Calculated properties

[GGA-PBEsol] KIO3 (Pmn21): formation energy per atom = -1.05 eV per atom; vs measured: KIO3 (P1): formation enthalpy -1.039 eV/atom (298 K)
[rev-vdW-DF2] Y5Co4Cu (P4/mmm) (remark: doubtful): magnetic moment per atom = 0.04 μ_B/atom
[HSE06 hybrid DFT] Ga3AlSe4 (C2): lowest zone-centre optic mode frequency (negative when imaginary) = -100.1 cm⁻¹
[PBEsol+U] LuRh2PtB (P4/mmm): density of electronic states g(E) within roughly 0.2 eV on either side of the Fermi level = 0.058 states/eV per atom
[SevenNet-l3i5 (machine-learned potential)] PbSnGeTe3 (Cc): V/N = 32.5 Å3/atom
[GAM] MgCaSe2 (R3m): electron band mass = 0.24 m₀
[HSE06 hybrid DFT] In2AuCuTe4 (I-4): calculated E_gap = 0.59 eV
[GGA-PBEsol] Al2AsSb (I-42d) (remark: doubtful): ε_s = 12.7
[HSE06 hybrid DFT] CsCu2F3 (Immm): formation energy per atom = -1.64 eV per atom
[SevenNet-l3i5 (machine-learned potential)] V2HfN (P4/nmm): Hill shear modulus = 75.38 GPa, E_Hill = 200.1 GPa, C11 = 331.3 GPa, C12 = 185.2 GPa, C13 = 102.8 GPa, C33 = 310.0 GPa
[r2SCAN meta-GGA] LiNbO3-type zinc metatitanate (R3c), +3% biaxial strain in (0001), no Poisson relaxation: average distance from each atom to its closest neighbor = 1.910 Å, distance from titanium to the closest atom in its first coordination shell = 1.870 Å, maximum first-shell Ti–neighbour separation r_max = 1.870 Å
[r2SCAN meta-GGA] Rb4HCl2Br (P2/m), on the lattice of Cs4HCl2Br: lowest zone-centre optic mode frequency (negative when imaginary) = 11.34 cm⁻¹, average high-frequency dielectric constant = 2.215, isotropically averaged refractive index n(λ → ∞) = 1.488